DFT results

At the r2SCAN level, CaGeMg4Si2 (No. 123) shows a formation energy of -0.34 eV per atom. At the r2SCAN level, CaCdO6Si2 (No. 15) shows an electron band mass of 0.45 m0. At the r2SCAN+rVV10 level, neodymium ruthenium rhodium boride (NdRu2Rh2B4) (No. 81) shows a formation energy of -0.58 eV per atom. At the r2SCAN level, ZnCl2 (Pna21) shows a total magnetic moment per atom of 0.00 μ_B/atom.